First-principles data

1. glassy indium tin zinc oxide (In0.69Sn0.21Zn0.1O1.555): r2SCAN+rVV10 (remark: a learned potential made the glass; this method failed its lab check; its conductivities tend to be low) vibrational thermal conductivity at 100 K in the Allen–Feldman model 0.444 W/mK, vibrational thermal conductivity at 150 K in the Allen–Feldman model 0.581 W/mK, vibrational thermal conductivity at 200 K in the Allen–Feldman model 0.675 W/mK, vibrational thermal conductivity at 250 K in the Allen–Feldman model 0.740 W/mK, vibrational thermal conductivity at 400 K in the Allen–Feldman model 0.838 W/mK, vibrational thermal conductivity at 500 K in the Allen–Feldman model 0.867 W/mK
2. glassy Ge–Te (13 at.% Ge and 87 at.% Te): r2SCAN+rVV10 (remark: a learned potential made the glass; this method failed its lab check; its conductivities tend to be low) vibrational thermal conductivity at 100 K in the Allen–Feldman model 0.123 W/mK, vibrational thermal conductivity at 150 K in the Allen–Feldman model 0.127 W/mK, vibrational thermal conductivity at 200 K in the Allen–Feldman model 0.128 W/mK, vibrational thermal conductivity at 250 K in the Allen–Feldman model 0.129 W/mK, vibrational thermal conductivity at 400 K in the Allen–Feldman model 0.130 W/mK, vibrational thermal conductivity at 500 K in the Allen–Feldman model 0.130 W/mK
3. glassy HfScTaOx (Hf:Sc:Ta = 76:14:10): r2SCAN+rVV10 (remark: a learned potential made the glass; this method failed its lab check; its conductivities tend to be low) vibrational thermal conductivity at 600 K in the Allen–Feldman model 1.02 W/mK
4. glassy SiAlPOx (Si:Al:P = 56:30:14): r2SCAN+rVV10 (remark: a learned potential made the glass; this method failed its lab check; its conductivities tend to be low) vibrational thermal conductivity at 600 K in the Allen–Feldman model 1.09 W/mK
5. glassy Si:H (12 at.% H, density 2.144 g/cm³): r2SCAN+rVV10 (remark: a learned potential made the glass; this method failed its lab check; its conductivities tend to be low) vibrational thermal conductivity at 100 K in the Allen–Feldman model 0.376 W/mK, vibrational thermal conductivity at 150 K in the Allen–Feldman model 0.488 W/mK, vibrational thermal conductivity at 200 K in the Allen–Feldman model 0.552 W/mK, vibrational thermal conductivity at 250 K in the Allen–Feldman model 0.591 W/mK, vibrational thermal conductivity at 400 K in the Allen–Feldman model 0.641 W/mK, vibrational thermal conductivity at 500 K in the Allen–Feldman model 0.655 W/mK
6. glassy Sb–Te (16 at.% Sb and 84 at.% Te): r2SCAN+rVV10 (remark: a learned potential made the glass; this method failed its lab check; its conductivities tend to be low) vibrational thermal conductivity at 600 K in the Allen–Feldman model 0.155 W/mK
7. glassy TaAlOx (Ta:Al = 95:5): r2SCAN+rVV10 (remark: a learned potential made the glass; this method failed its lab check; its conductivities tend to be low) vibrational thermal conductivity at 100 K in the Allen–Feldman model 0.363 W/mK, vibrational thermal conductivity at 150 K in the Allen–Feldman model 0.485 W/mK, vibrational thermal conductivity at 200 K in the Allen–Feldman model 0.571 W/mK, vibrational thermal conductivity at 250 K in the Allen–Feldman model 0.633 W/mK, vibrational thermal conductivity at 400 K in the Allen–Feldman model 0.743 W/mK, vibrational thermal conductivity at 500 K in the Allen–Feldman model 0.780 W/mK
8. amorphous Al76Y12Zr12 oxide: r2SCAN+rVV10 (remark: a learned potential made the glass; this method failed its lab check; its conductivities tend to be low) vibrational thermal conductivity at 600 K in the Allen–Feldman model 1.45 W/mK
9. glassy Si0.877N0.123:H (27 at.% H, density 2.388 g/cm³): r2SCAN+rVV10 (remark: a learned potential made the glass; this method failed its lab check; its conductivities tend to be low) vibrational thermal conductivity at 100 K in the Allen–Feldman model 0.370 W/mK, vibrational thermal conductivity at 150 K in the Allen–Feldman model 0.486 W/mK, vibrational thermal conductivity at 200 K in the Allen–Feldman model 0.556 W/mK, vibrational thermal conductivity at 250 K in the Allen–Feldman model 0.601 W/mK, vibrational thermal conductivity at 400 K in the Allen–Feldman model 0.666 W/mK, vibrational thermal conductivity at 500 K in the Allen–Feldman model 0.685 W/mK
10. amorphous Sr37Al33Si30 oxide: r2SCAN+rVV10 (remark: a learned potential made the glass; this method failed its lab check; its conductivities tend to be low) vibrational thermal conductivity at 600 K in the Allen–Feldman model 0.781 W/mK
11. amorphous In54Zn34Si6Sn6 oxide: r2SCAN+rVV10 (remark: a learned potential made the glass; this method failed its lab check; its conductivities tend to be low) vibrational thermal conductivity at 100 K in the Allen–Feldman model 0.436 W/mK, vibrational thermal conductivity at 150 K in the Allen–Feldman model 0.562 W/mK, vibrational thermal conductivity at 200 K in the Allen–Feldman model 0.646 W/mK, vibrational thermal conductivity at 250 K in the Allen–Feldman model 0.704 W/mK, vibrational thermal conductivity at 400 K in the Allen–Feldman model 0.789 W/mK, vibrational thermal conductivity at 500 K in the Allen–Feldman model 0.814 W/mK
12. amorphous Ge40Sb26Se20Te14: r2SCAN+rVV10 (remark: a learned potential made the glass; this method failed its lab check; its conductivities tend to be low) vibrational thermal conductivity at 100 K in the Allen–Feldman model 0.156 W/mK, vibrational thermal conductivity at 150 K in the Allen–Feldman model 0.165 W/mK, vibrational thermal conductivity at 200 K in the Allen–Feldman model 0.168 W/mK, vibrational thermal conductivity at 250 K in the Allen–Feldman model 0.170 W/mK, vibrational thermal conductivity at 400 K in the Allen–Feldman model 0.171 W/mK, vibrational thermal conductivity at 500 K in the Allen–Feldman model 0.172 W/mK
13. glassy HfLuOx (Hf:Lu = 87:13): r2SCAN+rVV10 (remark: a learned potential made the glass; this method failed its lab check; its conductivities tend to be low) vibrational thermal conductivity at 600 K in the Allen–Feldman model 0.993 W/mK
14. glassy HfYLaAlOx (Hf:Y:La:Al = 48:25:18:9): r2SCAN+rVV10 (remark: a learned potential made the glass; this method failed its lab check; its conductivities tend to be low) vibrational thermal conductivity at 100 K in the Allen–Feldman model 0.405 W/mK, vibrational thermal conductivity at 150 K in the Allen–Feldman model 0.556 W/mK, vibrational thermal conductivity at 200 K in the Allen–Feldman model 0.667 W/mK, vibrational thermal conductivity at 250 K in the Allen–Feldman model 0.744 W/mK, vibrational thermal conductivity at 400 K in the Allen–Feldman model 0.864 W/mK, vibrational thermal conductivity at 500 K in the Allen–Feldman model 0.900 W/mK
15. glassy Si-O-N (N/(N+O) = 0.23): r2SCAN+rVV10 (remark: a learned potential made the glass; the cells have voids; this method failed its lab check; its conductivities tend to be low) vibrational thermal conductivity at 600 K in the Allen–Feldman model 1.25 W/mK
16. amorphous Si84Zr16 oxynitride with 57% N: r2SCAN+rVV10 (remark: a learned potential made the glass; this method failed its lab check; its conductivities tend to be low) vibrational thermal conductivity at 100 K in the Allen–Feldman model 0.417 W/mK, vibrational thermal conductivity at 150 K in the Allen–Feldman model 0.629 W/mK, vibrational thermal conductivity at 200 K in the Allen–Feldman model 0.789 W/mK, vibrational thermal conductivity at 250 K in the Allen–Feldman model 0.909 W/mK, vibrational thermal conductivity at 400 K in the Allen–Feldman model 1.13 W/mK, vibrational thermal conductivity at 500 K in the Allen–Feldman model 1.20 W/mK
17. glassy SiAlTiOx (Si:Al:Ti = 58:33:9): r2SCAN+rVV10 (remark: a learned potential made the glass; this method failed its lab check; its conductivities tend to be low) vibrational thermal conductivity at 100 K in the Allen–Feldman model 0.449 W/mK, vibrational thermal conductivity at 150 K in the Allen–Feldman model 0.632 W/mK, vibrational thermal conductivity at 200 K in the Allen–Feldman model 0.762 W/mK, vibrational thermal conductivity at 250 K in the Allen–Feldman model 0.856 W/mK, vibrational thermal conductivity at 400 K in the Allen–Feldman model 1.02 W/mK, vibrational thermal conductivity at 500 K in the Allen–Feldman model 1.08 W/mK
18. glassy Ge–As–Te–Se (34 at.% Ge, 30 at.% As, 22 at.% Te and 14 at.% Se): r2SCAN+rVV10 (remark: a learned potential made the glass; this method failed its lab check; its conductivities tend to be low) vibrational thermal conductivity at 100 K in the Allen–Feldman model 0.150 W/mK, vibrational thermal conductivity at 150 K in the Allen–Feldman model 0.159 W/mK, vibrational thermal conductivity at 200 K in the Allen–Feldman model 0.163 W/mK, vibrational thermal conductivity at 250 K in the Allen–Feldman model 0.165 W/mK, vibrational thermal conductivity at 400 K in the Allen–Feldman model 0.167 W/mK, vibrational thermal conductivity at 500 K in the Allen–Feldman model 0.167 W/mK
19. glassy NbTiLaOx (Nb:Ti:La = 51:27:22): r2SCAN+rVV10 (remark: a learned potential made the glass; this method failed its lab check; its conductivities tend to be low) vibrational thermal conductivity at 600 K in the Allen–Feldman model 0.951 W/mK
20. amorphous Zn61Ga26W13 oxide: r2SCAN+rVV10 (remark: a learned potential made the glass; this method failed its lab check; its conductivities tend to be low) vibrational thermal conductivity at 600 K in the Allen–Feldman model 0.774 W/mK
21. glassy HfAlTaOx (Hf:Al:Ta = 51:29:20): r2SCAN+rVV10 (remark: a learned potential made the glass; this method failed its lab check; its conductivities tend to be low) vibrational thermal conductivity at 100 K in the Allen–Feldman model 0.365 W/mK, vibrational thermal conductivity at 150 K in the Allen–Feldman model 0.508 W/mK, vibrational thermal conductivity at 200 K in the Allen–Feldman model 0.620 W/mK, vibrational thermal conductivity at 250 K in the Allen–Feldman model 0.705 W/mK, vibrational thermal conductivity at 400 K in the Allen–Feldman model 0.851 W/mK, vibrational thermal conductivity at 500 K in the Allen–Feldman model 0.900 W/mK
22. glassy Ge–Te–Se (44 at.% Ge, 21 at.% Te and 35 at.% Se): r2SCAN+rVV10 (remark: a learned potential made the glass; this method failed its lab check; its conductivities tend to be low) vibrational thermal conductivity at 100 K in the Allen–Feldman model 0.154 W/mK, vibrational thermal conductivity at 150 K in the Allen–Feldman model 0.163 W/mK, vibrational thermal conductivity at 200 K in the Allen–Feldman model 0.166 W/mK, vibrational thermal conductivity at 250 K in the Allen–Feldman model 0.168 W/mK, vibrational thermal conductivity at 400 K in the Allen–Feldman model 0.170 W/mK, vibrational thermal conductivity at 500 K in the Allen–Feldman model 0.171 W/mK
23. glassy BiAlTeOx (Bi:Al:Te = 13:8:79): r2SCAN+rVV10 (remark: a learned potential made the glass; this method failed its lab check; its conductivities tend to be low) vibrational thermal conductivity at 600 K in the Allen–Feldman model 0.574 W/mK
24. glassy SnGeInOx (Sn:Ge:In = 43:29:28): r2SCAN+rVV10 (remark: a learned potential made the glass; this method failed its lab check; its conductivities tend to be low) vibrational thermal conductivity at 600 K in the Allen–Feldman model 0.849 W/mK
25. amorphous Al68Lu32 oxide: r2SCAN+rVV10 (remark: a learned potential made the glass; this method failed its lab check; its conductivities tend to be low) vibrational thermal conductivity at 600 K in the Allen–Feldman model 1.13 W/mK
26. amorphous Ge40Te42Se18: r2SCAN+rVV10 (remark: a learned potential made the glass; this method failed its lab check; its conductivities tend to be low) vibrational thermal conductivity at 600 K in the Allen–Feldman model 0.148 W/mK
27. glassy Si0.538C0.253N0.209:H (9 at.% H, density 2.643 g/cm³): r2SCAN+rVV10 (remark: a learned potential made the glass; this method failed its lab check; its conductivities tend to be low) vibrational thermal conductivity at 100 K in the Allen–Feldman model 0.459 W/mK, vibrational thermal conductivity at 150 K in the Allen–Feldman model 0.710 W/mK, vibrational thermal conductivity at 200 K in the Allen–Feldman model 0.887 W/mK, vibrational thermal conductivity at 250 K in the Allen–Feldman model 1.01 W/mK, vibrational thermal conductivity at 400 K in the Allen–Feldman model 1.21 W/mK, vibrational thermal conductivity at 500 K in the Allen–Feldman model 1.28 W/mK
28. glassy TaLaAlOx (Ta:La:Al = 77:12:11): r2SCAN+rVV10 (remark: a learned potential made the glass; this method failed its lab check; its conductivities tend to be low) vibrational thermal conductivity at 100 K in the Allen–Feldman model 0.345 W/mK, vibrational thermal conductivity at 150 K in the Allen–Feldman model 0.462 W/mK, vibrational thermal conductivity at 200 K in the Allen–Feldman model 0.547 W/mK, vibrational thermal conductivity at 250 K in the Allen–Feldman model 0.610 W/mK, vibrational thermal conductivity at 400 K in the Allen–Feldman model 0.719 W/mK, vibrational thermal conductivity at 500 K in the Allen–Feldman model 0.755 W/mK
29. glassy Si0.554C0.446:H (35 at.% H, density 2.078 g/cm³): r2SCAN+rVV10 (remark: a learned potential made the glass; this method failed its lab check; its conductivities tend to be low) vibrational thermal conductivity at 600 K in the Allen–Feldman model 0.928 W/mK
30. glassy AlTiOx (Al:Ti = 86:14): r2SCAN+rVV10 (remark: a learned potential made the glass; this method failed its lab check; its conductivities tend to be low) vibrational thermal conductivity at 100 K in the Allen–Feldman model 0.563 W/mK, vibrational thermal conductivity at 150 K in the Allen–Feldman model 0.906 W/mK, vibrational thermal conductivity at 200 K in the Allen–Feldman model 1.17 W/mK, vibrational thermal conductivity at 250 K in the Allen–Feldman model 1.37 W/mK, vibrational thermal conductivity at 400 K in the Allen–Feldman model 1.71 W/mK, vibrational thermal conductivity at 500 K in the Allen–Feldman model 1.81 W/mK
31. glassy TaGaHfOx (Ta:Ga:Hf = 57:31:12): r2SCAN+rVV10 (remark: a learned potential made the glass; this method failed its lab check; its conductivities tend to be low) vibrational thermal conductivity at 600 K in the Allen–Feldman model 0.812 W/mK
32. amorphous Hf74Si26 oxynitride with 43% N: r2SCAN+rVV10 (remark: a learned potential made the glass; this method failed its lab check; its conductivities tend to be low) vibrational thermal conductivity at 100 K in the Allen–Feldman model 0.344 W/mK, vibrational thermal conductivity at 150 K in the Allen–Feldman model 0.471 W/mK, vibrational thermal conductivity at 200 K in the Allen–Feldman model 0.573 W/mK, vibrational thermal conductivity at 250 K in the Allen–Feldman model 0.652 W/mK, vibrational thermal conductivity at 400 K in the Allen–Feldman model 0.789 W/mK, vibrational thermal conductivity at 500 K in the Allen–Feldman model 0.834 W/mK